First-principles data

According to PET-OMat-S (machine-learned potential), LaAlSi [I4_1md] has a formation energy per atom of -0.67 eV atom⁻¹.
According to rev-vdW-DF2, CsRbSbTlCl6 [F-43m] has a formation energy per atom of -1.51 eV atom⁻¹.
According to SevenNet-0 (machine-learned potential), BaSrHfNbO6 [Pmmm] has a formation energy per atom of -3.07 eV atom⁻¹.
According to RPBE, MnFe5Sn2Ge2 [Cm] (remark: doubtful: it includes the strain energy of another functional's geometry) has a formation energy per atom of -0.02 eV atom⁻¹.
At the PBE level, PbGeSi2O8 [C2] (remark: doubtful: it includes the strain energy of another functional's geometry) shows a formation energy per atom of -1.91 eV atom⁻¹.
According to LDA, MoSbBr [P-6m2] (remark: doubtful: it includes the strain energy of another functional's geometry) has a formation energy per atom of -0.04 eV atom⁻¹.
At the PBE level, AuI [P6_3mc] shows a formation energy per atom of 0.00 eV atom⁻¹. In experiments on AuI (P42/ncm), the formation enthalpy is 0.2 kcal/mol, or 0.0043 eV/atom (298 K).
According to PBEsol, BiSbSe3 [C2/m] (remark: doubtful: it includes the strain energy of another functional's geometry) has a formation energy per atom of -0.27 eV atom⁻¹.
At the r2SCAN+D3(BJ)+SOC level, HfPtS2Se2 [P2/m] (remark: doubtful: it includes the strain energy of another functional's geometry) shows a formation energy per atom of -1.02 eV atom⁻¹.
According to PBEsol, barringerite (Fe2P) (moments aligned ferromagnetically) has a formation energy per atom of -0.56 eV atom⁻¹. In experiments on Fe2P (P-62m), the formation enthalpy is -39 kcal/mol (298 K).
According to PBEsol, A15 Ta3Ge has a formation energy per atom of -0.20 eV atom⁻¹.
At the PBE level, BeHgZn2Te4 [I-42m] shows a formation energy per atom of -0.23 eV atom⁻¹.
At the LDA level, In3V3N8 [Pm] (remark: doubtful: it includes the strain energy of another functional's geometry) shows a formation energy per atom of -0.70 eV atom⁻¹.
According to PBE+U, Tl3Mn2F7 [I4/mmm] has a formation energy per atom of -2.50 eV atom⁻¹.
According to PBE, LiMg6InO8 [P4/mmm] has a formation energy per atom of -2.43 eV atom⁻¹.
At the MACE-MPA-0 (machine-learned potential) level, MnPdNi2 [R3m] (remark: not the ground state) shows a formation energy per atom of 0.07 eV atom⁻¹.